| Compound | Symmetry | Case | Theory | Remark | Result |
|---|---|---|---|---|---|
| LaSiGeTaO$_8$ | I-4m2 | - | PBEsol | - | density 6.255 g/cm³; mean distance to the nearest neighbour 1.788 Å; lattice constant a 6.914 Å; lattice constant c 6.092 Å; mean distance from Si to its 4 nearest neighbours 1.636 Å; mean distance from Ge to its 4 nearest neighbours 1.773 Å |
| ordered Ga$_{0.5}$Al$_{0.5}$N(0 1 0) | Cm | film thickness 6.3 Å | HSE06@PBE | - | ionization energy 6.8 eV |
| ordered Ta$_{0.5}$Nb$_{0.5}$C | P-6m2 | vanadium incorporated on the Ta sublattice (site 1 of 2), substituted fraction x = 1/9 | PBE | - | substitution energy 0.4 eV |
| Al$_4$CuRu(1 0 0) | I422 | film thickness 12.0 Å | LDA | doubtful: it includes the strain energy of another functional's geometry | surface energy 1.8 J/m2 |